Calculated properties

When a Si atom (in H6NSi2; bonded to 3 H and N; one of 2 alike) of the adsorbed product of the step SiH3(NSi2H6) → SiH3* + NSi2H6* on bare TiN(100) surface (coverage 0.86 per nm²) is calculated with PBEsol ΔSCF on r²SCAN+rVV10 geometries (remark: not checked against measurements; the program warned about the relaxation's electronic state; the product may have lower forms), the vacuum-referenced Si 2p3/2 BE shift (adsorbate-free substrate's work function added) from the gas-phase SiH$_3$(NSi$_2$H$_6$) value for Si with bonds to 3 H and N is -2.68 eV.
When an F atom (in F5W; bonded to W, and to In of the surface; one of 2 alike) of the adsorbed product of the step O-H* + WF6 → O-WF5* + HF on hydroxylated bixbyite In2O3(111), with 3.4 bridging OH per nm² (coverage 0.56 per nm²) is calculated with r²SCAN ΔSCF on r²SCAN+rVV10 geometries (remark: its lab check passed, but had no case like this; the product may have lower forms), the F 1s binding energy (referenced to the vacuum level of the adsorbate-free surface, calibrated to one measured line) is 690.41 eV.
We ran LC-ωPBE-D3(BJ)/SMD//B3LYP-D4 on the aqueous cleavage of the Si-N bond of Si(OH)3-NHSi(NH2)3 (a cluster model of silicon nitride) by water (3 further explicit waters, in pure water, associative path) (remark: this method missed its lab check; the change with temperature is unreliable; ωB97M-V's Si-N barriers are far below those from measured etch rates) and found that its base-10 logarithm of the per-bond Eyring rate (s⁻¹) in neat water at 80 °C is 0.8 and its base-10 logarithm of the per-bond Eyring rate (s⁻¹) in neat water at 160 °C is 1.5.
When an In atom (bonded to 6 O at 2.11 to 2.49 Å) in amorphous In-Ga-Zn oxide (In:Ga:Zn = 5:1:3) (defect-free, quenched sample 5) is calculated with r2SCAN (remark: such values missed their lab check, which had only other elements; a learned potential made the glass), the C_Q (e²qQ/h) of ¹¹⁵In is 323 MHz and the η (EFG) is 0.40.
When a Ga vacancy near the interface of Al2SiO5 on GaN(0001) (1.5 Å into the GaN from interface 2, the N face, (000-1), of GaN against Al2SiO5, at a site bonded to 4 N) is calculated with HSE06 (remark: one site in one model; the defect moves or rebonds away from this site), the net magnetic moment (spin only) in charge state +3 is 0.00 μB and the minimum N–N distance across the vacancy (q = +3) is 1.26 Å.
When an isolated S atom on free-standing pristine single-layer 1H-WSe$_2$ (at the transition state for passing through) is calculated with r²SCAN+rVV10 (remark: bonds of the sheet break open; the guest pulls one of the sheet's atoms from its place), the distance from the midplane of the sheet is 0.01 Å, the net atomic charge of S from Bader analysis is -0.69 e, the PAW-sphere magnetic moment of S is 0.00 μB, the nearest-neighbour S(guest)–W(sheet) separation is 2.26 Å, the nearest-neighbour S(guest)–Se(sheet) separation is 2.38 Å and the maximum displacement of the membrane atoms is 0.81 Å.
When an F atom (bonded to Pt of the surface; F-surface Pt 2.03 Å) of reacted ClF3 (split into ClF (on Pt) and 2 × F (on Pt)) on bare Pt(111) (coverage 0.94 per nm²) is calculated with PBEsol ΔSCF on r²SCAN+rVV10 geometries (remark: its lab check passed, but had no case like this; other products may be lower), the F 1s core-level binding energy (CLBE, Fermi-level reference, aligned to one measured peak) is 682.13 eV.
When Cr on Si's site in Si2CN4 [Aea2] is calculated with DD-RSH-CAM (remark: this method missed its lab check on levels), the emission bandwidth at 300 K for electron capture by a center of charge 0 is 0.91 eV.
When Ge-Si bond breaking by H2O in the water-solvated Ge(SiH$_3$)(OH)$_2$-SiH$_3$ cluster model of SiGe (6 further explicit waters, in pure water, direct path with no adduct) is calculated with LC-ωPBE-D3(BJ)/SMD//B3LYP-D4 (remark: this method missed its lab check), the ΔG$_{RC}$ relative to isolated reactants (T = 25 °C) is 12.7 kJ mol⁻¹, the Gibbs free energy of the first transition state (Ge–O formation, Ge–Si cleavage and H transfer) relative to the separated reactants at 25 °C is 160.8 kJ mol⁻¹, the Gibbs free energy of the intermediate (bond cleaved, new group on the central atom) relative to the separated reactants at 25 °C is 150.7 kJ mol⁻¹ and the free energy of the product complex with respect to the isolated reactants at 25 °C is -7.4 kJ mol⁻¹.
When a magnesium dopant on a boron site next to a silicon dopant on a boron site in c-BN (charge +1, spin 1/2, about Cs symmetry, nucleus: N with 4 B at 1.56 to 1.57 Å, 2.31 Å from the atom with the most spin, mean of 2 alike) is calculated with HSE06, the p-projected spin magnetization within the atom's PAW sphere is 0.062 electrons.
We ran PBEsol on r²SCAN geometries on substitutional zirconium on an molybdenum site in a-Mo$_2$C (mean over sites) (remark: not checked against measurements; a learned potential made the glass; only 2 sites gave a value; sites were chosen for an easy hop of the host's atom) and found that its dopant–vacancy pair binding energy, adjacent Mo vacancy, positive if attractive is 0.54 eV, its migration barrier into a neighboring Mo vacancy is 0.69 eV and its vacancy-hop activation energy relative to Mo self-diffusion (migration barrier difference minus binding energy) is -0.99 eV.
We ran r²SCAN+rVV10 on originally bare MgO(100) in which 5.7 O per nm² were replaced by 2 Cl apiece (1.41 nm² cell) (remark: a rebuilt layer, which a real surface needn't reach) and found that its change in vacuum level on surface modification, aligned to the potential in the slab interior is 2.18 eV.
We ran HSE06 on a germanium dopant on an aluminum site next to a zirconium dopant on an aluminum site in corundum (Al$_2$O$_3$) (charge -1, spin 1/2, about C3 symmetry, nucleus: Al with 6 O at 1.85 to 1.98 Å, 4.75 Å from the atom with the most spin, mean of 3 alike) and found that its quadrupole coupling constant C$_Q$(²⁷Al) is 2.31 MHz, its quadrupole asymmetry parameter is 0.34 and its ∫(ρ↑ − ρ↓) dV over the atom's Voronoi cell is 0.001 electrons.
We ran r2SCAN on a boron dopant on an aluminum site next to an yttrium dopant on an aluminum site in wurtzite AlN [P6$_3$mc] (charge 0, Cs symmetry, local vibrational mode: the 2nd highest of 3) (remark: may lie within the host's longitudinal optical band) and found that its mode frequency (harmonic) is 938 cm^-1 and its harmonic wavenumber ν̃ after ¹¹B → ¹⁰B isotope substitution of the defect boron atom is 962 cm^-1.
We ran r²SCAN+rVV10 on the reaction O-InCl2* + Sb(SiMe3)3 → O-InCl(Sb(SiMe3)2)* + SiMe3Cl (ligand swap with a co-reactant; following O-H* + InCl3 → O-InCl2* + HCl; the grafted In is bonded to one O and one OH of the surface) on α-cristobalite SiO2(101) with 4.9 single silanols per nm² (1.63 nm² cell) and found that its Bader net atomic charge on the reacting In atom, transition state is 1.41 e, its Bader net atomic charge on the reacting Cl atom, transition state is -0.72 e, its Bader net atomic charge on the reacting Sb atom, transition state is -0.38 e and its Bader net atomic charge on the reacting Si atom, transition state is 2.60 e.
We ran r²SCAN+rVV10 on a single W adatom on Au(111) under 1.5% of biaxial tension (remark: this method missed its lab check on metal adatoms; one such structure, met by chance) and found that its adsorption energy from the free atom, once it has entered or rearranged the surface is -5.170 eV.
We ran r2SCAN on an In atom (bonded to 5 O; 3.19 Å from the defect) at an O vacancy holding two H (charge +2; as one H on metal and a hydroxyl; the missing O was bonded to 2 In and 2 Zn; nearest metals Zn at 2.2 Å, In at 2.2 Å, Zn at 2.3 Å, In at 2.6 Å and In at 2.9 Å) in amorphous indium zinc oxide with an atomic In:Zn ratio of 2:1 (remark: such values missed their lab check, which had only other elements; a learned potential made the glass; includes a lasting rearrangement of the glass) and found that its C_Q (e²qQ/h) of ¹¹⁵In is 224 MHz and its η (EFG) is 0.75.
When an O atom (neighbours Ga at 1.91 Å (which has 4 O), Zn at 1.98 Å (4 O), Zn at 2.12 Å (4 O), Zn at 2.13 Å (5 O); 2.46 Å from the defect) at an O vacancy (charge +2; the missing O was bonded to 1 In, 1 Ga and 2 Zn; nearest metals Zn at 1.5 Å, Ga at 2.3 Å, In at 2.4 Å, Ga at 3.2 Å and Zn at 3.3 Å) in amorphous InGaZnO4 of low density (5.53 g/cm³) is calculated with LAK ΔSCF on r²SCAN geometries (remark: not checked against measurements; a learned potential made the glass; without the cell's charged background, about 0.2 eV higher per unit of positive charge), the O 1s chemical shift in binding energy, referenced to the average of all O sites in the defect-free film is 0.33 eV.
When the reaction 1/2 Cl2(g) → Cl(surface) on initially bare diamond(100), with symmetric dimers (2×1), after adsorbing 7.9 Cl per nm² (1.01 nm² cell) is calculated with r²SCAN+rVV10 (remark: this method missed its lab check on metals; r2SCAN+rVV10's magnetism here may be an artefact), the mean energy change of the reaction on going from zero to this coverage is -2.17 eV and the average ΔE of reaction over the coverage range from 4.0 per nm² to the present coverage is -2.07 eV.
We ran rev-vdW-DF2 on cyclopentadienyl on the Rh(100) surface (1.16 nm² cell) (remark: a forced packing, past saturation) and found that its surface work function at 4.3 adsorbates/nm² is 4.10 eV and its mean net charge per adsorbate from Bader analysis, coverage 4.3 per nm² is -0.27 e.
We ran r²SCAN ΔSCF on r²SCAN+rVV10 geometries on an N atom (bonded to 2 C and Hf, and to Ni of the surface) of intact adsorbed Hf(NEtMe)4 on clean (010) face of orthorhombic NiSi (Pnma, shortest axis b) (coverage 0.44 per nm²) (remark: not checked against measurements; the thin slab distorts; the surface is metastable, as it has a lower form) and found that its core-level N 1s binding-energy shift (relative to N bonded to 2 C and Hf in gaseous Hf(NEtMe)4, after adding the adsorbate-free surface's work function) is 0.72 eV, its initial-state part of the N 1s shift (relative to N bonded to 2 C and Hf in gaseous Hf(NEtMe)4, after adding the adsorbate-free surface's work function) is 2.84 eV and its final-state (screening) part of the N 1s shift (relative to N bonded to 2 C and Hf in gaseous Hf(NEtMe)4, after adding the adsorbate-free surface's work function) is -2.12 eV.
When an O atom (neighbours Ga at 1.97 Å (which has 5 O), In at 2.13 Å (6 O), In at 2.13 Å (6 O), In at 2.60 Å (5 O); 2.71 Å from the defect) at an O vacancy holding two H (charge 0; as two H on metals; the missing O was bonded to 4 In; nearest metals In at 2.1 Å, In at 2.2 Å, In at 2.4 Å, In at 2.6 Å and In at 3.8 Å) in amorphous multicomponent oxide with In, Ga and Zn cations in a mole ratio of 3:1:1 is calculated with HSE06 ΔSCF on r²SCAN geometries (remark: not checked against measurements; a learned potential made the glass; the structure isn't a minimum in HSE06), the O 1s chemical shift in binding energy, referenced to the average of all O sites in the defect-free film is -0.42 eV.
When a C atom (bonded to N and 3 C; one of 2 alike) of intact adsorbed W(NtBu)2(NMe2)2 on clean Ir(111) surface (coverage 0.63 per nm²) is calculated with r²SCAN+rVV10, the C–N bond length is 1.44 Å, the length of the shortest carbon–carbon bond is 1.53 Å, the C-C bond length (max) is 1.54 Å and the height along the surface normal, measured from the adsorbate-free slab's topmost heavy atom is 5.3 Å.
When a gallium dopant on a zirconium site next to a nitrogen dopant on an oxygen site in monoclinic ZrO$_2$ [P2$_1$/c] (in its lowest form at each charge) is calculated with r2SCAN (remark: not checked against measurements), the lowest principal elastic dipole moment at charge +2 and E$_F$ = E$_v$ (positive sign: defect expands the lattice) is -2.4 eV, the P$_2$ (principal elastic dipole components ordered P$_1$ ≤ P$_2$ ≤ P$_3$, positive = expansive), q = +2, E$_F$ = E$_{VBM}$ is 3.7 eV and the maximum eigenvalue of the elastic dipole tensor P$_{ij}$ for q = +2 and E$_F$ = E$_{VBM}$ (positive = expansive) is 6.7 eV.
When a Ga atom (bonded to 4 O; 3.32 Å from the defect) at interstitial H (charge -1; as a hydroxyl; nearest metals Zn at 2.7 Å, In at 2.7 Å, In at 3.1 Å, Zn at 3.2 Å and Ga at 3.3 Å) in amorphous multicomponent oxide with In, Ga and Zn cations in a mole ratio of 1:4:1 is calculated with r2SCAN (remark: such values missed their lab check; a learned potential made the glass; metals trap two of the electrons, and in HSE06 such forms are almost never as stable as charge +1), the NQCC C_Q for Ga-71 is 22.5 MHz and the η (EFG) is 0.78.
We ran HSE06 on a Ge dangling bond (backed by two Si and one Ge) with added Cl near the interface of SiO2 on relaxed Si0.5Ge0.5(001) (0.5 Å into the Si0.5Ge0.5 from interface 2) (remark: one site in one model; shallow levels aren't counted; a lower structure may be missing) and found that its q (E$_{VBM}$ ≤ E$_F$ ≤ E$_{CBM}$, Si$_{0.5}$Ge$_{0.5}$) is 0.00 e.
We ran ωB97M-V//ωB97X-D3(BJ) on the gas-phase reaction between In(CH$_3$)$_3$ and atomic O yielding In(CH$_2$)(CH$_3$)$_2$ and OH by abstraction (remark: this method missed its lab check on activation energies; the saddle lies below the separated products) and found that its ΔH‡ (298 K, triplet path, vs. separated reactants) is -50.4 kJ mol⁻¹.
When the reaction O-H* + O-SnI3* → (O)2SnI2* + HI (later ligand exchange; following O-H* + SnI4 → O-SnI3* + HI; the grafted Sn is bonded to one O and one OH of the surface) on rutile SnO$_2$(110), hydroxylated with 4.7 terminal OH/nm² and 4.7 bridging OH/nm² (1.29 nm² cell) is calculated with RPBE//r²SCAN+rVV10 (remark: not checked against measurements; sensitive to the slab's thickness), the energy of reaction to the separated products is 0.88 eV, the ΔE(ads. products), pre-desorption reaction energy is 1.07 eV and the desorption energy of the gaseous product is -0.19 eV.
When gaseous PtF4 (name: platinum tetrafluoride) is calculated with G0W0@ωB97X-D3(BJ)//ωB97X-D3(BJ) (remark: not checked against measurements), the binding energy of occupied level 19, counted from the highest, with levels of like energy grouped is 19.6 eV, the binding energy of occupied level 20, counted from the highest, with levels of like energy grouped is 19.9 eV, the binding energy of occupied level 21, counted from the highest, with levels of like energy grouped is 20.3 eV, the binding energy of occupied level 22, counted from the highest, with levels of like energy grouped is 36.3 eV, the binding energy of occupied level 23, counted from the highest, with levels of like energy grouped is 37.0 eV and the binding energy of occupied level 24, counted from the highest, with levels of like energy grouped is 37.8 eV.
When a metal with a share of the trapped electrons at interstitial H (charge -1; with two electrons trapped on metals) in amorphous multicomponent oxide with In, Ga and Zn cations in a mole ratio of 2:1:3 is calculated with HSE06 ΔSCF on r²SCAN geometries (remark: not checked against measurements; a learned potential made the glass; without the cell's charged background, about 0.2 eV higher per unit of positive charge; most sites may ionize in a larger cell; some sites include a lasting rearrangement of the glass; most sites are probably less stable than at charge +1), the Zn 2p BE shift vs. the defect-free film's Zn mean (average of 12 Zn sites) is -0.20 eV, the min. ΔBE(Zn 2p) (12 Zn sites, vs. mean Zn BE of the defect-free film) is -0.50 eV and the Zn 2p BE shift vs. the defect-free film's Zn mean (highest of 12 sites occupied by Zn) is 0.31 eV.
We ran HSE06 on a substitutional indium dopant next to a substitutional sulfur dopant in diamond-cubic Ge [Fd-3m] (in its lowest form at each charge) and found that its change in charged-state formation energy at E$_F$ = VBM, q = +1, hydrostatic ΔV/V = -1.5% is 75 meV, its change in charged-state formation energy at E$_F$ = VBM, q = +1, hydrostatic ΔV/V = +1.5% is -74 meV, its ΔE$_f$ at -2% biaxial strain in the (001) plane, lowest-energy defect orientation, q = +1, E$_F$ = E$_{VBM}$ is 216 meV, its ΔE$_f$ at +2% biaxial strain in the (001) plane, lowest-energy defect orientation, q = +1, E$_F$ = E$_{VBM}$ is 35 meV, its change in defect formation energy at -1% strain under uniaxial stress along [110] for charge state +1, most favorable orientation, Fermi level at the VBM is 93 meV and its change in defect formation energy at +1% strain under uniaxial stress along [110] for charge state +1, most favorable orientation, Fermi level at the VBM is 6 meV.
When a nitrogen dangling bond with two Al neighbours and one Ga neighbour plus an added F atom, near the interface of Si$_3$N$_4$ grown on the polar faces of Al$_{0.25}$Ga$_{0.75}$N (1.0 Å into the Al0.25Ga0.75N from interface 2, the N face, (000-1), of Al0.25Ga0.75N against Si3N4) is calculated with r2SCAN (remark: one site in one model; shallow levels aren't counted; a lower structure may be missing; the passivant doesn't stay bonded at the defect; the defect moves or rebonds away from this site; a nearby site is lower; a lower state of another sort isn't counted; its depth differs with its charge), the lowest-energy charge state with the Fermi level at the Al$_{0.25}$Ga$_{0.75}$N valence band edge is 0.00 e and the equilibrium charge state with E$_F$ at the conduction band edge of Al$_{0.25}$Ga$_{0.75}$N is -2 e.